## Ca4Cu5O10 (#67)
r2SCAN results
E(VB) − E(VB−1) in the spin channel of the valence-band maximum: 0.00 eV

## antiferroelectric PbZrO3
r2SCAN results
average QTAIM atomic volume of Pb: 20.9 Å³
average QTAIM atomic volume of Zr: 10.1 Å³
average QTAIM atomic volume of O: 13.6 Å³

## WRhPdPt (#99)
r2SCAN results
W–Rh nearest-neighbor distance: 2.65 Å
W–Pt nearest-neighbor distance: 2.74 Å
closest Pd–Pd contact distance: 2.76 Å

## Rb2AgCrCl6 (Fm-3m)
HSE06 results
highest Cr on-site moment magnitude within atom-centered spheres: 2.79 μ_B

## Er2CoGe2 (#12)
r2SCAN results
stiffness matrix element C46: 8.9 GPa

## GaGeO3 (P-31m)
r2SCAN results
hole effective mass in the ab plane: 1.9 m₀
effective hole mass along the crystallographic c axis: 0.46 m₀

## OF2 (#62)
r2SCAN+rVV10 results
mean Bader charge on oxygen atoms: 0.27 e
mean Bader charge on fluorine atoms: -0.13 e

## Ba2PdBi5 (#107)
r2SCAN+rVV10 results
absolute value of eQV_zz/h at the palladium nucleus: 34.4 MHz
highest NQR transition frequency for Pd: 10.3 MHz

## HfRuIrZn (#216)
r2SCAN results
imaginary part of the dielectric constant due to interband transitions at 0.5 eV: 81
imaginary part of the dielectric constant due to interband transitions at 0.75 eV: 43
imaginary part of the dielectric constant due to interband transitions at 1 eV: 11
imaginary part of the dielectric constant due to interband transitions at 1.25 eV: 19
imaginary part of the dielectric constant due to interband transitions at 1.5 eV: 14
imaginary part of the dielectric constant due to interband transitions at 2 eV: 22

## Na2CuP2O7 (#14)
r2SCAN results
local magnetic moment on Cu: 0.70 μ_B

## CuNiO2 (#194)
r2SCAN+U results
wavelength of the reflectance dip: 480 nm
reflectance at the local minimum of the reflection spectrum: 7 %

## VTc2Se4 (#1)
r2SCAN results
bare plasma frequency ωpl: 0.46 eV
root-mean-square Fermi velocity: 1.68 ×10⁵ m/s
product of electrical resistivity ρ and carrier mean free path λ: 468 ×10⁻¹⁶ Ω m²
minimum plasma frequency: 0.23 eV
maximum plasma frequency: 0.70 eV
resistivity–mean free path product along the best axis: 228 ×10⁻¹⁶ Ω m²

## Rb2BaPuF8 (#119)
r2SCAN+U results
modulus of the Pu atomic spin moment with SO coupling: 3.45 μ_B
net spin magnetic moment including spin–orbit interaction: 3.85 μB per formula unit

## LaMn2GeC (#63)
r2SCAN results
ΔHf: -0.4 eV/atom

## BaCoRuO5 (#2)
r2SCAN+U results
effective density of states in the valence band at 300 K: 2.9e+19 per cm³
E(VB) − E(VB−1) in the spin channel of the valence-band maximum: 0.37 eV
absolute energy difference between the majority- and minority-spin VBMs: 0.73 eV

## LuCmTe3 (#63)
r2SCAN+rVV10 results
ΔHf: -1.5 eV/atom